DFT results

r2SCAN ΔSCF on r2SCAN+rVV10 geometries predicts that a Cl atom (bonded to Hf; one of 4 alike) of intact adsorbed HfCl4 on β-Si3N4(0001) surface with 6.0 F and 6.0 NH per nm² (coverage 0.67 per nm²) (remark: its lab check passed, but had no case like this) has a core-level Cl 2p3/2 binding energy (from the vacuum level of the adsorbate-free surface, calibrated to one measured line) of 204.71 eV.
PBEsol ΔSCF on r2SCAN+rVV10 geometries gives a Cl atom (bonded to Mo, and to La of the surface) of intact adsorbed MoO2Cl2 on clean hexagonal La2O3(0001) (coverage 0.83 per nm²) (remark: its lab check passed, but had no case like this; a little less sure, as it converged slowly) a core-level Cl 2p3/2 binding energy (from the vacuum level of the adsorbate-free surface, calibrated to one measured line) of 203.22 eV.
PBEsol ΔSCF on r2SCAN+rVV10 geometries gives a Cl atom (bonded to 3 W of the surface; one of 3 alike) of the adsorbed product of the step TiCl2* → TiCl* + Cl* (earlier: TiCl4 dissociates at its bond to Cl, then the fragment gives Cl to the face) on clean W(110) (coverage 0.88 per nm²) (remark: its lab check passed, but had no case like this; the product may have lower forms) a core-level Cl 2p3/2 binding energy (from the Fermi level, calibrated to one measured line) of 199.65 eV.
r2SCAN ΔSCF on r2SCAN+rVV10 geometries predicts that a Cl atom (bonded to Al) of intact adsorbed AlCl3 on clean GaN(10-10) surface (coverage 1.01 per nm²) (remark: its lab check passed, but had no case like this; at best metastable, as a reacted form is lower) has a core-level Cl 2p3/2 binding energy (from the vacuum level of the adsorbate-free surface, calibrated to one measured line) of 204.09 eV.